mullite-type Ga4Bi2O9 by HSE06+D3 -> E_form -1.76 eV/atom